Simulation summary

Calculations on the lithium copper oxide LiCuO2 (P3m1, trigonal) (+3.6% [11-20]/[0001] shear strain) with GGA-PBEsol yield a calculated band gap of 0.00 eV.

With GGA-PBE, we obtain for Mg2TlGa (F-43m) a mean density of states in a window of roughly ±0.2 eV centred on EF of 0.394 states/eV per atom.